- SrSn2Pb (P4/mmm): GGA-PBE (remark: doubtful: the cell and its end members may not have kept one structure) formation energy referenced to the Pm-3m phases of SrPb3 and SrSn3 4.878 meV per atom